With RPBE//r2SCAN+rVV10, we obtain for the etch step *OH + *OH → *O + H2O(g) (H2O forming from OH and a neighbouring OH; once the site has reacted with 2 HBr) on bare rutile SnO2(110) (1.29 nm² cell) (remark: not checked against measurements; sensitive to the slab's thickness; the initial surface may have a lower form) an activation energy of 2.07 eV and a reverse barrier from the adsorbed products of 0.70 eV.